Computed values

PET-OMAD-S (machine-learned potential) gives InAlO<sub>3</sub> in P6<sub>3</sub>/mmc, hexagonal (-1% (10-10) biaxial strain) a volume of 10.8 Å³ per atom.